Simulation summary

monoclinic HfO$_2$, substitutional Sr impurity at the Hf site complexed with a substitutional C impurity at the O site (Sr$_{\mathrm{Hf}}$–C$_{\mathrm{O}}$), charge +2, at a 3-fold site of O, C1 symmetry by HSE06 at r2SCAN's lattice -> average distance between the defect C atom and 2 neighboring O atoms 1.312 angstrom